Computed values

compound & system & theory & remark & lower-bound log₁₀ uptake-rate ratio, oxidised Cu/SiOCH, at 150 °C & upper end of the estimated range of log10 of the oxidized Cu to SiOCH uptake rate ratio at 150 °C \\
\hline
Cu2O(100) with 5.6 bridging OH per nm² (a model of copper's native oxide) versus methylated amorphous SiO2 (a model of SiOCH), with 2.8 Si-CH3 and 1.4 OH per nm² & initial uptake of bis(ethylcyclopentadienyl)ruthenium with no inhibitor, precursor at 10 Pa & transition-state theory on rev-vdW-DF2//r2SCAN+rVV10 (no better than guessing on published processes) & this method missed its lab check on sticking probabilities; first steps on ideal surfaces, not a film's selectivity; one patch of a glass that a learned potential made; the limits are for a further step that takes 1 s or no time; the slab may have a lower form; this approach missed its lab check on selectivity; uptake on SiOCH may be too high; uptake on oxidised Cu may be too high & 6.9 & 9.8 \\